formula & symmetry & system & functional & remark & result \\
\hline
CoPd7 & Fm-3m & - & SOGGA & doubtful & net magnetic moment μ 0.58 μB per atom \\
SnGe4Si & P3m1 & - & LDA & doubtful: it includes the strain energy of another functional's geometry & ΔEf 0.06 eV/atom \\
stannite-type Cu2ZnGeTe4 & - & - & PBEsol+D3(BJ) & doubtful: it includes the strain energy of another functional's geometry & ΔEf -0.04 eV/atom \\
TiRh2Al3 & P4/mmm, #123 & +1.5% biaxial strain in the (001) plane, other dimensions held & HISS & - & theoretical electronic band gap 0.00 eV \\
TiPd7 & I4/mmm & +1.2% biaxial strain in the (100) plane & HSE06 & - & density of states within about 0.2 eV of the Fermi energy 0.466 states/eV per atom; strain-induced change in total energy 2.493 meV/atom; average in-plane stress (tensile positive) 2.117 GPa \\
BaSr2O3 & Immm, #71 & - & rigid-ion Morse (force field) & - & Hill shear modulus 36.22 GPa; E_Hill 92.23 GPa; Hill-averaged Poisson ratio 0.273; vL (polycrystal) 4.609 km s⁻¹; aggregate shear-wave velocity VS 2.574 km s⁻¹; Debye temperature from elastic constants 324.0 K \\
GeSiS4 & I-4 & - & DSH & - & theoretical lowest direct band-gap energy E_dir 4.542 eV \\
Re4S4Te3Se & R3m, #160 & +1% biaxial strain in the (0001) plane & rSCAN & doubtful: the gap is so narrow that the bands may be crossed or inverted & theoretical lowest direct band-gap energy E_dir 0.637 eV \\
Mg3Rh3Ge & R-3m, #166 & - & PET-MAD-S 1.6 (machine-learned potential) & - & min. optical phonon freq. at Γ (imag. as negative) 29.28 cm-1 \\
AuGaS2 & R-3m, #166 & - & SG4 & - & C13 56.03 GPa; C33 331.8 GPa; C44 8.09 GPa; Hill-averaged Poisson ratio 0.371 \\
MgHfPd2 & Fm-3m, #225 & - & PBEsol & - & density of states within about 0.2 eV of the Fermi energy 0.580 states/eV per atom; avg. Fermi velocity vF 5.961 10⁵ m/s; unscreened plasma energy averaged over polarisation directions 5.947 eV; bulk resistivity × MFP, directional mean 8.904 10⁻¹⁶ Ω m² \\
SrPdH4 & Immm, #71 & +3% shear strain between [001] and [100] & PBEsol & without LO-TO splitting & highest phonon wavenumber at q = 0 (without LO–TO splitting) 1922 cm-1 \\
Ta2NbC2 & C2/c, #15 & - & r²SCAN & - & density of states within about 0.2 eV of the Fermi energy 0.352 states/eV per atom \\
As4Te3 & R-3m & at 1.5 GPa & rVV10 & - & V/N 26.6 Å³/atom \\
YTeBr & P4/nmm, #129 & - & PBEsol & - & electron band mass 0.39 m₀ \\
IrRh2P3I5Cl & Cm, #8 & - & HSE06+D3(BJ) & - & V/N 23.6 Å³/atom \\
B2PSb & R3m, #160 & +1.5% uniaxial strain along [0001], other dimensions held & LDA & - & theoretical lowest direct band-gap energy E_dir 1.179 eV \\
Sc3PdAg2 & P4/mmm, #123 & - & r²SCAN & - & ρ0λ along c 11.60 10⁻¹⁶ Ω m² \\
Ti2NP & R3m & - & PBEsol & without LO-TO splitting & highest phonon wavenumber at q = 0 (without LO–TO splitting) 560 cm-1 \\
Ca3AuIn2 & P4/mmm & - & HISS & - & V/N 27.3 Å³/atom \\
ZrPdSn & P63mc, #186 & - & PBEsol & doubtful & phonon contribution to the basal-plane electrical resistivity at 300 K 40.28 μΩ-cm; 300 K lattice-scattering resistivity along c 82.08 μΩ-cm; total EPC strength λ 0.214; conduction-electron mean free path at 300 K 17.35 nm \\
Ge3Si & P3m1 & +2% biaxial strain in the (0001) plane & GFN1-xTB (tight binding) & doubtful: the gap is so narrow that the bands may be crossed or inverted & theoretical electronic band gap 0.13 eV \\
ScZrN & P-6m2 & +1.5% biaxial strain in the (11-20) plane & rev-vdW-DF2 & - & theoretical electronic band gap 0.00 eV \\
AuSH & P-1, #2 & - & rVV10 & doubtful: it relaxed to a cell whose proportions differ from the given one's by over 8%; without LO-TO splitting & highest phonon wavenumber at q = 0 (without LO–TO splitting) 4134 cm-1 \\